First-principles data

At the r²SCAN level, Cu2TeS (R3m) shows a calculated energy gap of 0.00 eV.
At the HSE06 level, Cs2O2Se2U (C2/m, no. 12) shows a calculated energy gap of 2.31 eV.